Simulation summary

We ran r2SCAN+D3(BJ) on C5H5FIN [P21/m] and found that its m_e* is 2.27 m_e.
When ordered GaTe0.25Se0.75 [Cm] is calculated with r2SCAN+D3(BJ), the m_e* is 0.18 m_e.
We ran DFT (r2SCAN) on KHBr2 [I4/mcm] (shear strain of +4.5% between the [001] and [100] directions) and found that its m_e* is 0.36 m_e.
We ran r2SCAN+D3(BJ) on C9H5N [P-1] (+1.5% biaxial strain in the (001) plane, other dimensions held) (remark: doubtful: a control may not isolate what it is meant to, or may not be quite as described) and found that its m_e* is 2.08 m_e.
When MgSnPSb [I212121] (constrained to the MgSnPAs lattice) is calculated with TPSS, the m_e* is 0.18 m_e.
We ran WC on the beryllium cadmium telluride Be4CdTe5 [I-4m2] and found that its m_e* is 0.36 m_e.
We ran MS-B86bl on ordered Sc0.375Ga0.125Al0.5N [Cm] (biaxially strained by +2% in the (010) plane) and found that its m_e* is 0.33 m_e.
We ran DFT (PBEsol) on AgPbSeF [P4/nmm] (-1% biaxial strain in the (001) plane) (remark: doubtful: two programs disagree under PBEsol) and found that its m_e* is 0.67 m_e.
We ran rVV10 on C4H12F4O2Se2Sn2 [P-1] and found that its m_e* is 1.20 m_e.
When the lithium strontium gold oxide LiSr2AuO4 [P4/mmm] is calculated with WC, the m_e* is 1.02 m_e.
We ran HSE06+D3 on HfTi2SnS8 [P3m1] (at 3 GPa) and found that its m_e* is 0.84 m_e.
When lanthanum monosilicate [C2/c] (biaxially strained by +3% in the (001) plane) is calculated with DFT (PBEsol), the m_e* is 0.68 m_e.
We ran optPBE-vdW on AsS2 [C2/m] and found that its m_e* is 0.59 m_e.
When Sr2PbH8 [C2/m] is calculated with DFT (PBEsol), the m_e* is 0.52 m_e.
When GaB4As3PSb [P1] (at 3 gigapascals) is calculated with BLYP+D3(BJ) (remark: doubtful), the m_e* is 0.32 m_e.
We ran mBJ on Ba3PbW2O6F8 [P1] (remark: doubtful) and found that its m_e* is 2.01 m_e.
When SiSe2 [C2/c] is calculated with hybrid DFT (HSE06), the m_e* is 0.45 m_e.
We ran optPBE-vdW on Cu2HgSiS2TeSe [P1] (-4.5% biaxial strain in the (001) plane) and found that its m_e* is 0.11 m_e.
We ran DFT (r2SCAN) on Na2MgZrSeS3 [C2/m] (C2/m ordered phase, 50% dissimilar pairs) and found that its m_e* is 0.60 m_e.
We ran DFT (r2SCAN) on the calcium tantalum nitride Ca2TaN3 [C2/m] and found that its m_e* is 0.37 m_e.
When SrHfN2O8 [P-3] is calculated with DFT (PBEsol) (remark: doubtful), the m_e* is 3.69 m_e.
When ordered Cd0.5Zn0.5Te [Pna21] is calculated with BLYP+D3(BJ), the m_e* is 0.07 m_e.
We ran SCAN on scandium trifluoride [P63/mmc] and found that its m_e* is 3.53 m_e.
We ran DFT (r2SCAN) on CuPt-ordered GaP0.5As0.5 [R3m] (at 1 gigapascals) and found that its m_e* is 0.15 m_e.